{"compound": "SrGeTeO₆", "space_group": "P312, No. 149", "method": "r2SCAN", "lattice thermal conductivity along the most conductive direction at 300 K (BTE, r2SCAN) [W/(m·K)]": 12.30}